{"compound": "aluminium nitride", "system": "S_N-C_N pair, charge +1, spin 1/2, about Cs symmetry, nucleus: Al with 3 N at 1.88 to 1.90 Å and 1 C at 1.94 Å, 1.94 Å from the atom with the most spin, mean of 2 alike", "method": "r2SCAN on HSE06 geometries", "quadrupole coupling eQVzz/h of ²⁷Al [MHz]": -4.64, "net spin on the atom (in its Voronoi cell) [electrons]": 0.001}
{"compound": "reaction chd* → cyclo[CH2CHCHCHCHCH]* + H* on Mo/Si-terminated tetragonal MoSi2(110)", "system": "chd: 1,3-cyclohexadiene", "method": "harmonic transition-state theory on r2SCAN+rVV10//rev-vdW-DF2", "remark": "the same calculation in rev-vdW-DF2 missed its lab check on barriers; the barrier may be too low, as DFT didn't follow the whole path", "log10 of the forward rate constant in s⁻¹ (200 °C)": 1.6, "log10 of the forward rate constant in s⁻¹ (300 °C)": 3.7, "log10 of the forward rate constant in s⁻¹ (400 °C)": 5.1, "log10 of the backward rate constant in s⁻¹ (300 °C, per site at unit coverages)": 6.3, "log10 of the reaction probability per collision from the gas (300 °C)": 0.0}
{"compound": "elemental ruthenium", "space_group": "P6₃/mmc", "system": "ordered alloy with V on 1 of 16 Ru sites, neutral Ru₁₅V supercell, space group P6̄m2, uniaxial tension along [0001], all other stress components relaxed", "method": "r²SCAN", "true tensile stress (at 10.5% tensile strain) [GPa]": 42.0, "true tensile stress (at 11.1% tensile strain) [GPa]": 41.9, "true tensile stress (at 12.5% tensile strain) [GPa]": 41.2, "true tensile stress (at 15% tensile strain) [GPa]": 38.1}
{"compound": "amorphous InGaZnO_x (In/Ga/Zn molar ratio 2/3/1)", "system": "O atom (neighbours Ga at 1.83 Å (which has 3 O), Ga at 1.85 Å (4 O), Ga at 1.87 Å (5 O); 2.45 Å from the defect) at interstitial H (charge -1; as H on metal; nearest metals Ga at 1.6 Å, Ga at 2.3 Å, Ga at 2.5 Å, Ga at 2.7 Å and Ga at 3.0 Å)", "method": "r2SCAN ΔSCF", "remark": "not checked against measurements; a learned potential made the glass; usually not the lowest form at this charge; without the cell's charged background, about 0.2 eV higher per unit of positive charge", "core-level O 1s binding-energy shift (relative to its element's mean in the defect-free film) [eV]": -0.11}